Simulation summary

MoOBr* dissociation to MoBr* + O* over Si-precovered, Si-terminated Mo3Si(110) (17.7 adatoms/nm²), supercell area of 1.35 nm² / harmonic transition-state theory on RPBE//rev-vdW-DF2 (remark: the surface itself rearranges; the saddle has no imaginary mode on a rigid slab; the search may have missed a lower arrangement of the layer) / log10 of the forward rate constant in s⁻¹ (200 °C) 5.4 / log10 of the forward rate constant in s⁻¹ (300 °C) 6.7 / log10 of the forward rate constant in s⁻¹ (400 °C) 7.5